DFT results

A missing indium atom next to silicon substituting for indium in bixbyite In₂O₃ (charge -2, on the In site with 6 O at 2.18 Å and the In site with 6 O at 2.13 to 2.23 Å, atom: O with 1 Si at 1.63 Å and 2 In at 2.13 to 2.41 Å, 1.6 Å from the defect) was studied in r²SCAN ΔSCF (remark: such values missed their lab check), where its ΔBE(O 1s) vs. defect-free bulk equals -0.22 eV, its initial-state contribution to the O 1s core-level shift relative to the perfect crystal equals -0.91 eV and its ΔE_B(O 1s) due to final-state effects (vs. the pristine host) equals 0.69 eV.

dicobalt hexacarbonyl tert-butylacetylene adsorbed on bare AlN(10-10) (coverage 0.59 per nm², reacted: 2 of its C on 1 N, 4 of its O on 1 Al, 1 of its Co on 1 Al, rearranged, and in the adsorbate 1 C-C and 1 Co-C bonds formed) was studied in r²SCAN+rVV10 (remark: not checked against measurements; other products may be lower), where its ΔE_ads, reactive, from the gas phase (exothermic < 0) equals -6.29 eV.

An O atom (of a hydroxyl; neighbours Zn at 1.96 Å (which has 4 O), Zn at 2.01 Å (5 O); H at 0.968 Å; 0.97 Å from the defect) at an O vacancy holding two H (charge +2; as one H on metal and a hydroxyl; the missing O was bonded to 1 In, 1 Ga and 1 Zn; nearest metals In at 2.0 Å, Ga at 2.0 Å, Zn at 2.5 Å, Zn at 2.9 Å and Ga at 2.9 Å) in InGaZnO₄ (amorphous, quench rate = 3 K/ps) was studied in r²SCAN (remark: such values missed their lab check; a learned potential made the glass), where its ¹⁷O quadrupole coupling constant (C_Q) equals -6.85 MHz and its asymmetry parameter η of the electric field gradient tensor equals 0.19.

one Co atom on free-standing monolayer 1H-WSe2 with two Se vacancies, one in each face and as close as they can be was studied in HSE06+rVV10 on r²SCAN+rVV10 geometries (remark: not checked against measurements), where its penetration barrier through the sheet from the landing site equals 2.06 eV.

Within transition-state theory on rev-vdW-DF2//r²SCAN+rVV10, the reaction Ru(EtCp)(dmpd) → C14H19Ru* + H* (by C-H scission, with the H going to the surface's N; Ru(EtCp)(dmpd) = (2,4-dimethylpentadienyl)(ethylcyclopentadienyl)ruthenium) on clean TiN (100) facet (A = 1.16 nm², P = 10 Pa) (remark: this method missed its lab check on sticking probabilities; with estimated vibrations) is found to have a common logarithm of the forward reaction rate coefficient (per second, from the adsorbed state) at 250 °C of 2.8.

Within harmonic transition-state theory on rev-vdW-DF2, the reaction Ru(cyclo[C(C(CH3)2)CHCHC(CH3)CHCH])(tmm)* → Ru(tmm)* + cyclo[C(C(CH3)2)CHCHC(CH3)CHCH]* on Ru(0001) (tmm: trimethylenemethane) (remark: this method missed its lab check on barriers) is found to have a log10 of the forward rate coefficient in s⁻¹ at 200 °C of 4.0, a log10 of the forward rate coefficient in s⁻¹ at 300 °C of 5.4, a log10 of the forward rate coefficient in s⁻¹ at 400 °C of 6.4 and a base-10 logarithm of the per-site reverse rate constant in s⁻¹ at 300 °C and unit coverages of 0.8.

Within LAK with a full core hole on r²SCAN geometries, the O atom (of those within 4 Å) whose 1s level changes most at an O vacancy (charge +2) in amorphous In-Ga-Zn oxide (In:Ga:Zn = 10:1:1) (remark: such values missed their lab check; a learned potential made the glass; some sites aren't minima in HSE06; some sites include a lasting rearrangement of the glass) is found to have a shift in the centre of gravity of the O K-edge absorption with respect to the same atom in the absence of the defect, mean across 16 sites of -0.17 eV, an O K-edge absorption centroid shift relative to the same atom without the defect, minimum over 16 sites of -0.89 eV, a defect-induced shift of the O K-edge XAS centroid for the same atom (highest of 16 sites) of 0.44 eV, a variability (1 SD) of the shift in the intensity-weighted mean energy of the O K-edge absorption across 16 sites of 0.33 eV, an O K-edge absorption centroid shift relative to the same atom without the defect, averaged over the 3 sites coordinated by 3 In and 1 Zn of -0.56 eV and a shift of the centroid of the O K-edge absorption (relative to the same atom without the defect, mean over the 6 sites where it's bonded to 4 In) of 0.00 eV.

A C atom (in C6H5CoO; bonded to H, 2 C and Co; one of 5 alike) of the adsorbed product of the step CoCp(CO)2 → Co(C5H5)(CO)* + CO* on clean W(110) (coverage = 0.88/nm2) was studied in r²SCAN on r²SCAN+rVV10 geometries (remark: the product may have lower forms), where its ground-state partial charge on C from Bader analysis equals -0.16 e, its Bader atomic charge q(C) in the core-hole final state, hole charge counted equals -1.25 e, its Bader electrons gained by the adsorbate upon core-hole creation (overestimates the charge transfer) equals 0.78 and its full span of initial-state C 1s XPS shifts within the set of like atoms (highest − lowest) equals 0.25 eV.

Within HSE06 (partly with r²SCAN force constants) + T-matrix and Boltzmann transport, magnesium substituting for gallium in GaN (q = -1, w/o free-carrier scattering, directional avg.) (remark: the same calculation in r2SCAN missed its lab check on dopants that give free carriers; the defect's scattering is probably a little low) is found to have a defect concentration for a 10% reduction in lattice thermal conductivity at 300 K of 2e+19 per cm³ and a defect concentration for a 50% reduction in lattice thermal conductivity at 300 K of 3.4e+20 per cm³.

One CO2 molecule in amorphous SiBCN network in which 8% of the atoms are hydrogen (simulation cell Si₂₈B₂₄N₅₄C₈H₁₀) was studied in transition-state theory on PBE0-D3(BJ) on r²SCAN+rVV10 geometries (remark: not checked against measurements; the glass is a bond-switching model; for the intact gas, which may also react with the glass; may be too low, as a cell with no path isn't counted; uncertain by an order of magnitude or more; a real film may be far more permeable; in some cells the gas reacts beyond the saddle), where its common logarithm of the infinite-dilution permeability in mol m⁻¹ s⁻¹ Pa⁻¹ at T = 200 °C (median of 3 supercells) equals -24.5 and its common logarithm of the infinite-dilution permeability in mol m⁻¹ s⁻¹ Pa⁻¹ at T = 400 °C (median of 3 supercells) equals -21.8.

the gas-phase reaction [GaF3]2 → 2 GaF3 was studied in a collision-limit estimate on r²SCAN-D4//PBE0-D3(BJ) (remark: not checked against measurements), where its log10 of an upper bound on the high-pressure rate constant in s⁻¹ at 200 °C equals -1.1, its log10 of an upper bound on the high-pressure rate constant in s⁻¹ at 300 °C equals 2.2 and its log10 of an upper bound on the high-pressure rate constant in s⁻¹ at 400 °C equals 4.6.

The tungsten interstitial in Si (charge +1, spin 1/2, about C3v symmetry, nucleus: Si with 4 Si at 2.35 to 2.36 Å, 6.09 Å from the atom with the most spin, mean of 6 alike) was studied in r²SCAN on HSE06 geometries (remark: sensitive to the k-mesh), where its Voronoi atomic spin population ρ equals 0.005 electrons.

Interstitial boron diffusion in alpha-quartz GeO₂ in P3₁21 (path: the lowest for long-range travel, charge +1) was studied in r²SCAN (remark: not checked against measurements), where its diffusion energy barrier equals 2.75 eV, its migration volume ΔV_m = ∂E_m/∂P equals -4.4 Å^3, its biaxial strain sensitivity of the activation energy for migration, (001) plane, tension positive equals 64 meV/%, its lowest (signed) strain coefficient of the migration energy among orientations, under uniaxial tension along [100] equals 6 meV/% and its (∂E_m/∂ε)_max over orientations, uniaxial stress along [100], tension positive equals 42 meV/%.

Within r²SCAN-D4//ωB97X-D3(BJ), the gas-phase dissociative electron attachment e⁻ + AlBr2 → AlBr + Br⁻ (remark: not checked against measurements) is found to have a 0 K thermochemical limit for the reaction of -0.61 eV.

Within PBE0-D3(BJ), the gas-phase reaction Bi(OiPr)3 → BiH(OiPr)2 + Me2CO (remark: not checked against measurements) is found to have a ΔH(298 K) of reaction of 94.7 kJ mol⁻¹ and an entropy change of the reaction at 298 K and 1 bar of 202 J/(mol K).

Within HSE06-D3(BJ)//r²SCAN+rVV10, tetrakis(dimethylamido)hafnium adsorbed on a full inhibitor layer of ethanethiol (bound by EtSH + OH* → C2H5S* + H2O; 3.3 per nm²) on a-HfO₂ slab with 6.7 surface OH per nm² (supercell area of 1.19 nm²) (remark: not checked against measurements; one patch of a glass that a learned potential made) is found to have a molecular ΔE_ads (negative for binding) of -0.93 eV.